{"formula": "Pr2SeS2", "sg": "I-42d", "xc": "r2SCAN+rVV10", "cell volume per atom [Å3/atom]": 25.1}
{"formula": "Be32NiTe32", "sg": "R3m, No. 160", "xc": "r2SCAN meta-GGA", "computed E_gap [eV]": 1.57}
{"formula": "CoIr3Mo4", "sg": "Pmm2, No. 25", "case": "neutral V_Co, Co-rich", "xc": "r2SCAN meta-GGA", "defect formation energy [eV]": 2.22}
{"formula": "Ga2GeMgP4", "sg": "Pmn21, No. 31", "xc": "the study of doping limits (r2SCAN, against HSE06's band edges)", "n-type Fermi-level limit below E_C [eV]": 0.73, "p-type Fermi level limit above E_v [eV]": 0.68, "min(n-type doping limit below CBM, p-type doping limit above VBM) [eV]": 0.68}
{"formula": "(001) NiP surface", "sg": "Pbca, No. 61", "xc": "r2SCAN meta-GGA", "ΔE_ads of undissociated H2S at the r²SCAN level [eV]": -0.42}
{"formula": "CuLu3S5", "sg": "P2/m, No. 10", "xc": "r2SCAN+rVV10", "computed minimum direct band gap [eV]": 1.11}
{"formula": "Al2O7Si2", "sg": "P21/c, No. 14", "xc": "r2SCAN meta-GGA", "G-modulus [GPa]": 122, "tensile modulus [GPa]": 300}
{"formula": "(211) GeO6Sr2Zr surface", "sg": "I4/m, No. 87", "xc": "r2SCAN meta-GGA", "surface formation energy [J/m2]": 1.31}
{"formula": "Pt6Si5", "sg": "P21/m, No. 11", "measured": "density = 13.373 g/cm³ (X-ray)", "xc": "r2SCAN meta-GGA", "mass density [g/cm^3]": 12.94, "energy relative to competing phases [meV per atom]": -2, "E_coh [eV per atom]": 5.93, "density of states at the Fermi energy [per eV per atom]": 0.12}
{"formula": "BaKO6ScW", "sg": "F-43m, No. 216", "xc": "DFT (PBEsol)", "formation energy from the elements [eV per atom]": -2.83}
{"formula": "PbSm2ZrO7", "sg": "P2/c", "xc": "r2SCAN meta-GGA", "formation energy from the elements [eV per atom]": -3.04}
{"formula": "CoFeSn", "sg": "P21/m, No. 11", "xc": "r2SCAN meta-GGA", "formation energy from the elements [eV per atom]": 0.15}